We ran DFT (PBEsol) on antipolar orthorhombic (Pbca) HfO2 co-doped with 3.12 cat.% Mg and 3.12 cat.% Mo (fully relaxed, single Hf30MgMoO64 SQS) (remark: not checked against measurements) and found that its energy relative to the polar orthorhombic Pca2_1 phase is -16.5 meV per formula unit.

When the band of the O-C stretch of CH3 bonded to O (mixed with the Hf-O stretch of O bonded to C and Hf; the higher in wavenumber of 2 such; one mode per cell) at the reacting site after the step O-Hf(OMe)3* + H2S → O-Hf(OMe)2(SH)* + MeOH (earlier: Hf(OMe)4 monomer binds at O-H and loses OMe as MeOH) on alpha-cristobalite SiO2 (101) surface carrying 4.9 × 10¹⁴ single silanols/cm² (computational cell 1.6 nm² in area) is calculated with DFT (PBEsol) (remark: not checked against measurements; the product may have lower forms; rough, from few k-points), the IIR per cell (in-plane, x + y) is 250 km/mol.

We ran transition-state theory on r2SCAN+rVV10 on the reaction Si-OH + H2S → Si-SH + H2O of one molecule with one Si-OH bond in amorphous SiO2 (OH/Si = 1/6, modeled as Si36O75H6) (for a representative 1.61 Å bond between the Si under attack (bound to 4 O) and the leaving-group O (bound to 1 H and 1 Si, bond angle 117°)) (remark: not checked against measurements; the glass is a bond-switching model; may be several orders of magnitude too high; the highest of 2 saddles; a higher saddle may lie on the way; no tunnelling or back reaction) and found that its log10 of the reaction rate constant k in s⁻¹ at 25 °C, starting from the molecular precursor state beside the bond is -19.7 and its log10 of the number of reactions per bond per second at 25 °C when equilibrated with the gas at 1 bar is -24.2.

We ran RPBE ΔSCF on r2SCAN+rVV10 geometries on a surface Ta atom (bonded to 5 N, and to N of the adsorbate; 0.6 Å below the adsorbate-free surface's top heavy atom) beside intact adsorbed NH3 on clean cubic TaN(100) in a distorted geometry (at a coverage of 0.65/nm²) (remark: its lab check passed, but had no case like this; the thin slab distorts; the surface is metastable, as it has a lower form; the slab is probably too thin, so it may be 0.4 eV off; its calibration, in a metal, may not carry over) and found that its Ta 4f7/2 BE (vs. EF, one-point calibration to experiment) is 23.75 eV.

When the Si-vacancy pair (Si(Y)–v(O)) in C-type yttrium oxide (charge -3, C1 symmetry, local vibrational mode: the only one, mainly a stretch of O-Si) is calculated with HSE06 at r2SCAN's lattice (remark: its lab check passed, but had no case like this), the vibrational frequency in the harmonic approximation is 721 cm^-1.

We ran BEEF-vdW on rev-vdW-DF2 geometries on an ordered monolayer of the phosphonic acid C18H39O3P (R-PO(OH)2 → RPO3* + H2, R = octadecyl) on bare Ni(111) (3.21 molecules per nm², 1 per cell) (remark: not checked against measurements) and found that its average reaction energy per adsorbate (uncoated surface and gas as reference, negative = favourable) is -1.44 eV and its substrate work function before coating is 5.27 eV.

We ran hybrid DFT (HSE06) on the N-vacancy pair (N(O)–v(Mg)) in magnesium oxide (charge -1, spin 1, about C2v symmetry, nucleus: O with 5 Mg at 1.99 to 2.06 Å, 3.05 Å from the atom with the most spin, mean of 4 alike) and found that its isotropic ¹⁷O HFCC is -2.45 MHz, its ¹⁷O anisotropic hfi parameter (A∥ − a)/2 is -2.34 MHz, its ¹⁷O quadrupole coupling constant is 1.22 MHz, its quadrupole asymmetry parameter is 0.28, its net spin within the atom's Voronoi cell is 0.024 electrons and its Ns↑ − Ns↓ in the atom's PAW sphere is 0.001 electrons.

When the reaction Mo((CH3)3CN)2Cl2* → Mo((CH3)3CN)Cl2* + (CH3)3CN* on Mo(110) precovered with 2.3 (CH3)3CN per nm² (slab area 1.75 × 10⁻¹⁴ cm² per cell) is calculated with harmonic transition-state theory on RPBE//rev-vdW-DF2 (remark: it may split as it lands; the barrier may be too high, as the path starts above the reactants' lowest state; may be too fast, as any rise to the separated fragments isn't counted; the reactant is unbound in this method, so this means little), the log10 of the forward rate constant in s⁻¹ at 200 °C is -9.1, the log10 of the forward rate constant in s⁻¹ at 300 °C is -5.4 and the log10 of the forward rate constant in s⁻¹ at 400 °C is -2.8.

We ran hybrid DFT (HSE06) on Mg on Si's site next to Sc on Si's site in 4H-SiC in P63mc (4H polytype, charge +1, spin 2, on the hexagonal site of Si and the quasi-cubic site of Si, about Cs symmetry, nucleus: Sc with 5 C at 2.09 to 2.87 Å, part of the defect, 2.16 Å from the atom with the most spin) (remark: not checked against measurements; the ground state is unsure; the sign means little, as η is near 1) and found that its nuclear quadrupole coupling constant of ⁴⁵Sc is 17.6 MHz and its quadrupole asymmetry parameter is 0.93.

We ran ωB97M-V/C-PCM//B3LYP-D4 on the aqueous substitution reaction between CH3COOH and Zr(OH)3(OZr(OH)3) yielding Zr(OH)3(OC(O)(CH3)) and Zr(OH)4 (solutes in molecular (undissociated) form, 1 M in pure water, implicit solvation only) (remark: checked against only a few measurements) and found that its change in Gibbs energy on reaction at 25 °C is 13.1 kJ mol⁻¹.

When Ti-doped Si3Ge (P-4m2, 2.08% of Si sites substituted, 7.5×10²⁰ cm⁻³) (ordered alloy, periodic array of neutral dopants, site beside 2 Si and 2 Ge, at the undoped r2SCAN lattice, no spin-orbit coupling) is calculated with HSE06 on r2SCAN geometries (remark: this method missed its lab check), the calculated doping-induced band gap change between the host-like band edges is 0.171 eV.

We ran HSE06 on r2SCAN+rVV10 geometries on an isolated slab with 6 metal-atom layers built from bulk ferroelectric Pca21 ZrO2 in the (010) orientation (P ∥ c, 1 H2O(ads) per face, 27 Å² cell) (remark: the same calculation in r2SCAN+rVV10 missed its lab check; the bare film is only metastable) and found that its adsorption energy per H2O relative to the bare film (negative if favorable) is -1.665 eV.

When the gas-phase ligand exchange IrCl(CO)3 + Si2H6 → IrH(CO)3 + SiH3SiH2Cl is calculated with transition-state theory with Eckart tunneling on PW6B95-D3(BJ)//ωB97X-D3(BJ) (remark: not checked against measurements), the log₁₀[k∞(100 °C)/(cm³ molec⁻¹ s⁻¹)] is -20.8, the log₁₀[k∞(200 °C)/(cm³ molec⁻¹ s⁻¹)] is -19.6, the log₁₀[k∞(300 °C)/(cm³ molec⁻¹ s⁻¹)] is -18.8 and the log₁₀[k∞(400 °C)/(cm³ molec⁻¹ s⁻¹)] is -18.2.

When Hf at the coincidence interface of Cu(111) with Ti-terminated TiN(111) (one solute atom per 0.66 nm², matched at 4:3 surface cells, rotated by 30°, TiN strained by -2.4% and -2.4%) is calculated with DFT (PBEsol) (remark: the same calculation in r2SCAN missed its lab check; an idealized interface, with no sites tried inside the TiN; the conductor would break within itself first), the change in Griffith work of interfacial separation per solute atom (Rice-Wang, negative if embrittling), solute on the copper fracture surface is -0.10 eV.

We ran r2SCAN+rVV10 on wurtzite ZnO with scandium substituted on 8.33% of cation sites and a compensating cation-vacancy concentration of 4.17% of cation sites (fully relaxed, single Zn42Sc4O48 SQS) (remark: not checked against measurements) and found that its low-frequency dielectric constant for E ⊥ c, clamped cell is 8.49 and its κ33 (static, fixed strain) is 12.41.

We ran DD-r2SCAN + one-dimensional multiphonon theory with HSE06 coupling on Sb on the Zn site (Sb(Zn)) in zinc oxide (spin state with total moment 0 μB for defect charge +3 and 1 μB for defect charge +2, metastable form of the defect at charge +3) (remark: one charge is never the lowest (negative U); from an extrapolated curve; near or past the s-wave limit, so it only shows fast capture; such values missed their lab check badly, and real capture can be far faster) and found that its direct MPE electron capture cross section at room temperature (initial charge +3) is 1.2e-13 cm².

When a free-standing 0.65 nm thick (11-20) film of MoP in P-6m2 (4 atomic layers, with 5.6 H atoms/nm² adsorbed in an ordered layer on the top face, 300 K, current along [0001]) is calculated with PBEsol on rescaled r2SCAN geometries (remark: not checked against measurements; functionals differ widely on its moments), the ballistic conductance normalised to width is 5.13 G₀/nm, the ballistic electrical conductance divided by cross-section area is 0.619 ×10¹⁵ S/m², the ratio of ballistic conductance per cross-sectional area to that of the bulk is 0.816, the conductivity normalised by its bulk value at the same constant τ is 0.422, the majority-spin fraction of the ballistic conductance is 49 % and the ballistic conductance relative to the clean film along the same crystal direction is 0.928.

We ran r2SCAN ΔSCF on a random atom in melt-quenched amorphous InGaZnO4 (quench rate 3 K/ps) (pristine) (remark: not checked against measurements; a learned potential made the glass) and found that its Ga 2p core-level shift (CLS) averaged over 16 sites and referenced to the mean Ga binding energy in the defect-free film is -0.07 eV, its Ga 2p binding energy minus its mean over Ga atoms in the defect-free film, lowest of 16 sites is -0.54 eV, its Ga 2p core-level binding energy shift relative to the Ga average in the defect-free film (maximum over 16 sites) is 0.39 eV, its Ga 2p XPS BE shift variability between sites (1 SD, n = 16) is 0.25 eV and its mean Ga 2p core-level binding-energy shift over the 13 sites bonded to 4 O (relative to the Ga mean in the defect-free film) is -0.11 eV.

When one Xe atom on a free-standing graphene sheet with the six carbons of one ring removed is calculated with transition-state theory on r2SCAN+rVV10 (remark: not checked against measurements; rough, by a factor of ten or more; no tunnelling), the log10 of the crossing frequency in s⁻¹ through a single pore from the gas at 1 bar, 25 °C is -0.3, the log10 of the frequency factor in s⁻¹ for passage through a single pore from the gas at 1 bar, 25 °C is 5.8, the log10 of the crossing frequency in s⁻¹ through a single pore from the gas at 1 bar, 400 °C is 3.3 and the log10 of the frequency factor in s⁻¹ for passage through a single pore from the gas at 1 bar, 400 °C is 6.0.

When gallium atoms randomly occupying aluminum lattice sites in copper dialuminide in I4/mcm (24.8 defects per 100 lattice sites, i.e. 37% of the Al sublattice, static lattice, directionally averaged) is calculated with PBEsol + Kubo-Greenwood (remark: may be somewhat high, as the method gives the perfect crystal a resistivity too), the residual (zero-temperature) resistivity is 4.0 micro-ohm cm and the ratio of residual resistivity ρ0 to defect content is 0.16 μΩ cm per % of sites.

When HBr adsorbed on clean Si(100)-p(2×2) with tilted dimers, 5.1 molecules nm⁻² (periodic surface cell, 1.18 nm² in area) is calculated with r2SCAN+rVV10 (remark: a rebuilt layer, which a real surface needn't reach), the number of broken back bonds per cell is 3.

We ran DFT (r2SCAN) on the P-vacancy pair (P(Si)–v(Si)) in zircon (ZrSiO4) (ground-state structure at each charge state q) (remark: not checked against measurements) and found that its relaxation volume ΔV_rel of the -3 charge state, Fermi energy at the valence band edge is 10.7 Å3, its charge-state -3 relaxation volume, Fermi level pinned to the conduction band edge is -2.5 Å3, its slope of defect formation energy vs. (001) biaxial tensile strain, charge state -3, Fermi level at VBM is -150 meV/%, its strain sensitivity of the defect formation energy under [100] uniaxial tensile stress, signed minimum over orientations (q = -3, Fermi level at VBM) is -73 meV/% and its max ∂E_form/∂ε for [100] uniaxial stress, tension positive, maximum taken over orientations, charge state q = -3, εF = VBM is -70 meV/%.

When the gas-phase reaction WCl5 + Si(OH)(NH2)3 → W(OSi(NH2)3)Cl4 + HCl (second reactant: a molecular model of a silanol on nitride; surface modeled: silicon nitride) is calculated with ωB97X-D3(BJ) (remark: the new group bends back onto the metal, which a surface may not allow), the entropy of reaction at 298 K and 1 bar is -48.3 J/(mol K) and the ΔZPE of reaction is -4.0 kJ mol⁻¹.

We ran DFT (r2SCAN) on diffusion of La through the fcc Rh lattice (remark: this method missed its lab check) and found that its substitutional La energy relative to the most stable La site there is 0.00 eV and its energy of the La_Rh–v_Rh pair above the most favourable La configuration there is 0.64 eV.